First-principles data

| Compound | Symmetry | System | Functional | Remark | Result |
|---|---|---|---|---|---|
| rearranged form of bare monoclinic ZrO2(001), after replacing 11.2 O per nm² by 2 F each | - | removal of one surface atom as ZrF4(g), 1.07 nm² cell | rev-vdW-DF2//r²SCAN+rVV10 | not checked against measurements; a rebuilt layer, which a real surface needn't reach; an upper bound | lowest-energy removal cost among the sites examined, any ligands taken off the surface 5.02 eV |
| fluorinated β-phase Ga₂O₃(010) with 11.6 F per square nanometre | - | reaction Ga(en)* + 3 F* → Ga vacancy + GaF3(en)(g) (en = ethylenediamine) at a top Ga atom (originally bonded to 3 F and 2 O), 1.37 nm² surface cell | RPBE//r²SCAN+rVV10 | not checked against measurements; the surface is metastable, as it has a lower form | etch product desorption energy 2.52 eV |
| In-Zn-O in the amorphous phase (In:Zn at. ratio 1:2) | - | Zn atom (bonded to 4 O at 1.94 to 2.05 Å) (the lower in coupling of 2 such), defect-free, melt-quenched sample 5 | LAK on r²SCAN geometries | such values missed their lab check; a learned potential made the glass | ⁶⁷Zn quadrupole coupling C_Q (eQV_zz/h) -20.4 MHz |
| the gas-phase dissociative ionization e⁻ + V(SiMe3)Cl3 → V(SiMe3)Cl2 + Cl⁺ + 2 e⁻ | - | - | ωB97M-V//ωB97X-D3(BJ) | not checked against measurements | 0 K thermochemical limit for the reaction 16.53 eV |
| gaseous AsH2(OiPr) | - | name: isopropoxyarsine | G0W0@ωB97X-D3(BJ)//ωB97X-D3(BJ) | - | EB of occupied level 7 (numbered from the HOMO, degenerate levels grouped) 13.9 eV; EB of occupied level 8 (numbered from the HOMO, degenerate levels grouped) 15.1 eV; EB of occupied level 9 (numbered from the HOMO, degenerate levels grouped) 15.6 eV; EB of occupied level 10 (numbered from the HOMO, degenerate levels grouped) 16.3 eV; EB of occupied level 11 (numbered from the HOMO, degenerate levels grouped) 19.2 eV |
| silicon carbodiimide nitride | No. 41 | substitutional La on the Si site | DD-RSH-CAM | the carriers may be the host's own; this method missed its lab check on levels | ZPL (e⁻ capture at q = 0) 5.33 eV; Franck–Condon shift for electron capture at charge 0 1.36 eV; mean energy of the phonons coupled to electron capture by a center of charge 0 90 meV; classical nonradiative multiphonon (NMP) barrier for electron capture in charge state 0 2.90 eV; emission maximum assuming radiative electron capture by a center of charge 0 3.97 eV; emission FWHM at room temperature for electron capture in charge state 0 0.85 eV |
| hydroxylated rutile SnO₂(110) with 4.7 terminal OH and 4.7 μ-OH per nm² | - | reaction O-H* + SiH3(NiPr2) → O-SiH3* + HNiPr2 (first ligand exchange), 1.29 nm² surface cell | r²SCAN+rVV10 | not checked against measurements; sensitive to the slab's thickness | ΔE_ads before reaction (negative if bound) -0.63 eV |
| atomic H adsorbed on Ni/Si-terminated NiSi(111) precovered with 1.9 Me-amd per nm² | - | 1.54 nm² cell, Me-amd: N,N'-dimethylacetamidinate | r²SCAN+rVV10//rev-vdW-DF2 | the same calculation in rev-vdW-DF2 missed its lab check on clean surfaces; the search may have missed a lower arrangement of the layer; the clean surface's cell may differ in width | weakening of adsorption relative to the clean surface (positive if weaker) 0.05 eV |